{"compound": "Zn4Ag", "space_group": "I4/m, tetragonal", "method": "SevenNet-0 (machine-learned potential)", "V/N [A^3/atom]": 15.4}
{"compound": "In3Pd2Sc3", "space_group": "P-62m, hexagonal", "method": "PET-MAD-S 1.6 (machine-learned potential)", "V/N [A^3/atom]": 20.2}